compound; method; shortest interatomic distance across the interface [Å]; interfacial dipole energy [eV]
1T-PtTe2 (0001)/corundum-type Mg4Nb2O9 (0001) stack; r2SCAN+rVV10; 2.98; 0.282